Simulation summary

Within r²SCAN, Li2MnS2 (space group Ibam) is found to have a crystallographic density D$_{x}$ of 2.53 g/cm³, an energy relative to competing phases of 63 meV atom⁻¹ and a cohesive energy per atom of 3.75 eV per atom.